trigonal Ba3Ru2ZnO9 (P-3m1, no. 164), neutral O vacancy (next to 2 Ru), 30-atom cell by r2SCAN → mean outward shift of the defect site's first shell of neighbours 0.147 Å, largest shift of a host atom 0.148 Å
VRu2Si (P42/mmc) by PBEsol → calculated band gap 0.00 eV
tetragonal MgZr2Ir3 (1 1 0) surface (P4/mmm, no. 123), 9.3 Å film by r2SCAN → work function 4.33 eV
CoPTe (Pca21), (010) surface, 11.6 Å film by GW (G0W0@PBE) → calculated smallest direct gap 0.893 eV
tetragonal Ca4PbTe5 (1 0 0) surface (I4/mmm, no. 139), 6.7 Å film by PBEsol → work function 4.07 eV
tetragonal Ir2RhGa4 (I4/mmm, no. 139), Rh-site Ru, 1 in 4 by HISS → density of states within about 0.4 eV of the Fermi level 0.283 states/eV per atom
Hf3Ru2Pd, (101) surface slab, about 12 Å thick ({310} on the underlying cubic axes), with Os for the outermost Ru by PBEsol+DMFT → largest lasting moment of a d shell in the paramagnet 0.071 μB, largest instantaneous moment of a d shell 1.472 μB, mass enhancement of the quasiparticles 1.027
cubic MnFeAl2 (1 1 0) surface (Fm-3m, no. 225), 8.2 Å film by PBEsol → density of states within about 0.2 eV of the Fermi level 0.681 states/eV per atom, spin polarisation near the Fermi level -38.45 %, largest spin moment on one atom 2.838 μB
cubic CaPb3 (Pm-3m, no. 221), neutral Ca vacancy, 32-atom cell by SCAN+rVV10 (remark: doubtful) → density of states within about 0.4 eV of the Fermi level 0.521 states/eV per atom
Heusler HfNi2Al, neutral Al antisite on the Ni site, 32-atom cell by r2SCAN → density of states within about 0.4 eV of the Fermi level 0.606 states/eV per atom
cubic SrTiO3, Ti-site As, 1 in 8 by RS-DDH (remark: doubtful: the moment doesn't fit the electron count, so bands are partly filled on this k-mesh) → calculated widest gap near the Fermi level 3.073 eV, calculated gap between filled and empty levels 0.000 eV, net spin moment of the cell 0.750 μB, largest spin moment on one atom 0.140 μB; vs experimental value: undoped SrTiO3 (Pm-3m): band gap 3.2 eV (298 K)
TlCdCrCl6 (P312) by MACE-MPA-0 (machine-learned potential) → energy of formation -1.23 eV/atom
Hf2GaC (P63/mmc), In substituting for Ga, 1 in 8 by PBEsol → substitution energy 0.31 eV
trigonal FeNi2 (P-3m1, no. 164), neutral Fe vacancy, 27-atom cell by PBEsol+DMFT → largest lasting moment of a d shell in the paramagnet 2.249 μB, largest instantaneous moment of a d shell 2.604 μB
RuAl2 (Fddd), Na substituting for Al, 1 in 32 by PBEsol → substitution energy 3.85 eV
rhombohedral HgZn3S3Se (R3m, no. 160) by PBEsol → elastic Debye temperature 262.7 K